DFT results

r²SCAN predicts that La2Ni3PdP4 in P-4m2 has an E_F-referenced center of mass of the occupied Pd 4d partial DOS of -3.84 eV, a P 3p electron count per atom (filled states) of 3.7 and an E_F-referenced center of mass of the occupied P 3p partial DOS of -4.20 eV.

r²SCAN predicts that YCuZn3 in Cmcm has an average QTAIM charge of Y of 1.73 e, an average QTAIM charge of Cu of -0.77 e and an average QTAIM charge of Zn of -0.32 e.